Calculated properties

* Li6SnSi2F18 (space group P3): r2SCAN0 (remark: doubtful: it includes the strain energy of another functional's geometry) formation energy referenced to the P321 phases of Li2SnF6 and Li2SiF6 3.805 meV/atom
* Li6Sn2SiF18 (space group P3): SevenNet-l3i5+D3(BJ) (machine-learned potential) formation energy referenced to the P321 phases of Li2SnF6 and Li2SiF6 6.956 meV/atom